Q: What does r²SCAN+D3(BJ) give for SbF3 (Ama2)?
A: The median optical transition energy E_med is 8.277 eV.

Q: What does r²SCAN+D3(BJ) give for C18H12N4 (P-1, #2) (external pressure of 1 GPa)?
A: The electron band mass is 1.00 mₑ.

Task: estimate the r²SCAN+rVV10 result for Sc5P4S (I4/mmm, #139) (external pressure of 9 GPa).
Answer: mean atomic volume 17 Å^3/atom

Q: What does evGW@r²SCAN give for Sr4CaTe5 (R-3m, #166) (constrained to the Ba4CaTe5 lattice)?
A: The calculated Eg is 3.4 eV.

Task: estimate the PET-OMat-S (machine-learned potential) result for Ba2PdGa3 (Fmmm, #69).
Answer: lowest q = 0 optical phonon frequency ν_opt (minus sign if imaginary) 46.65 cm⁻¹

Task: estimate the HSE06+D3(BJ) result for C3H5N3O8 (Cmc21, #36).
Answer: calculated Eg 5.8 eV

Q: What does EAM (force field) give for Pt5PdCo6 (Immm) (+0.8% biaxial strain in the (001) plane)?
A: The average in-plane stress (tensile positive) is 1.605 GPa.

Task: estimate the PET-OMat-S (machine-learned potential) result for HfMo3N2 (P4mm, #99) (remark: without LO-TO splitting).
Answer: highest optical phonon frequency at Γ 628 cm⁻¹